Simulation summary

orthorhombic Mg3Se2S (Immm, #71) | r2SCAN | strongest IR peak position 215 cm-1 | maximum IR mode intensity 591 km/mol | total IR intensity 3016 km/mol | maximum polar-mode LO frequency ωLO 355 cm-1
Cr2ZrS4 (C2/m) | r2SCAN | r.m.s. amplitude of vibration of chromium parallel to the a axis at 298 K 0.078 Å | rms displacement of Cr along the b axis at 298 K 0.079 Å | √⟨u_c²⟩ of Cr at 298 K 0.077 Å | r.m.s. amplitude of vibration of zirconium parallel to the a axis at 298 K 0.070 Å | rms displacement of Zr along the b axis at 298 K 0.079 Å | √⟨u_c²⟩ of Zr at 298 K 0.081 Å